CsRbO [C2/m, No. 12]
functional: r2SCAN+rVV10
magnetic moment per atom: 0.00 μB/atom

Cu6SnWS8 [F-43m]
functional: DFT-r2SCAN
magnetic moment per atom: 0.00 μB/atom

K2Pt3Ga [R-3m, No. 166]
functional: rev-vdW-DF2
magnetic moment per atom: 0.00 μB/atom

RuBe2 [P-62m, No. 189]
functional: DFT-r2SCAN
magnetic moment per atom: 0.00 μB/atom